| compound | symmetry | case | method | isotropic surface stress f (tensile positive) [N/m] |
|---|---|---|---|---|
| Al$_{2}$GaY$_{6}$ (110) | Immm | terminated by half a layer of Ga over Y | r2SCAN | 0.2 |
| IrLa$_{4}$Se$_{2}$S (100) | P2/m | terminated by half a layer of SeS over La | r2SCAN+rVV10 | -0.6 |
| MoCaO$_{3}$ (010) | P2$_{1}$/c | terminated by 2 O over O | r2SCAN+U | 1.9 |
| Al$_{2}$Ru (110) | I4/mmm | terminated by Al2Ru over Al2Ru | r2SCAN | 2.6 |
| Y2AgSe | Cmcm | (001) surface, ending in Y2AgSe over Y2AgSe | r2SCAN | 1.2 |
| SbO(SO4) | P-1 | (010) surface, ending in O over S and O | r2SCAN | 0.9 |
| Ga$_{2}$In$_{2}$IrCa (100) | Pmma | terminated by half a layer of Ga over In | r2SCAN | -0.2 |
| NiSc$_{2}$GeSi (010) | C2/m | terminated by NiSc2GeSi over NiSc2GeSi | r2SCAN | 1.2 |
| Mg$_{4}$CuO$_{5}$ (401) | C2/m | terminated by O over CuMg$_{4}$O$_{3}$ | r2SCAN | 3.2 |
| Co$_{3}$Ni$_{2}$O$_{8}$ (110) | C2/m | terminated by O over O and Ni | r2SCAN | 0.8 |
| Rh$_{4}$YSi$_{2}$ (001) | Pnma | terminated by Rh over Si | r2SCAN | 1.8 |
| Ruddlesden-Popper ZrBa$_{2}$S$_{4}$ (110) | - | terminated by half a layer of S over Ba$_{2}$ZrS$_{2}$ | r2SCAN+rVV10 | 0.4 |
| IrY$_{2}$Ge$_{2}$ (001) | C2/m | terminated by YGe over YIr | r2SCAN | 1.3 |
| Heusler SnMnNi$_{2}$ (111) | Fm-3m | terminated by half a layer of Mn over Ni | r2SCAN | 0.4 |
| Ti$_{5}$Si$_{3}$C (10-11) | P6$_{3}$/mcm | terminated by half a layer of Ti$_{2}$C over TiSi | r2SCAN | 1.5 |
| Ga$_{4}$Sr$_{3}$ (011) | Immm | terminated by half a layer of Sr over Sr and Ga | r2SCAN | 0.0 |